According to DD-r²SCANH with spin-orbit coupling, As2O5 (P41212) has a computed band gap of 5.31 eV.
At the r2SCAN meta-GGA level, the (001) orthorhombic zirconium antimonide ZrSb surface (Cmcm, #63) (remark: perhaps lowered by a distortion) shows a surface energy per unit area of 0.86 J/m2.
According to r2SCAN meta-GGA, CoCuIn2Sn4 (C2/m) has a volume of 21.4 Å3/atom.
At the DFT (PBEsol) level, tetragonal titanium silicide Ti2Si (I4/mcm, #140) shows a mean E_vac for a set of vacancies of 3.23 eV.
At the the study of doping limits (r²SCAN+rVV10, against HSE06's band edges) level, monoclinic GeS (P2_1/m, #11) shows a p-type dopability limit above the valence band edge of -0.75 eV and an EC − EF at the n-type doping limit of 0.24 eV.
According to HSE06 hybrid DFT, monoclinic B2SSe (Cm, #8) has a computed band gap of 3.45 eV.
At the r2SCAN meta-GGA level, orthorhombic magnesium nickel oxide Mg4NiO5 (Fdd2, #43) shows a largest atom-resolved magnetic moment of 1.64 Bohr magnetons and an energy of the lowest non-ferromagnetic order relative to the ferromagnetic state of -3 meV per magnetic atom.
According to HSE06 hybrid DFT, monoclinic strontium calcium tantalum oxide Sr3CaTa2O9 (P2_1/c, #14) has a computed band gap of 5.38 eV.